- BaLa5Sb6 (C2/m): r²SCAN+rVV10 incompressibility 52 GPa
- Hf2Si (P63/mmc): r²SCAN incompressibility 139 GPa
- Ga2Pt3PdLa2 (#156): r²SCAN incompressibility 105 GPa
- Al3RhLa (#107): r²SCAN incompressibility 92 GPa